Computed values

rhombohedral ScBi2SbTe6 (#160) ((0001) in-plane biaxial strain of +1.2%) was studied in LDA, where its reciprocal of the direction-averaged inverse hole effective mass equals 0.119 mₑ.